Simulation summary

Fe53Au (#155) by DFT-r2SCAN -> net moment 2.72 μB/atom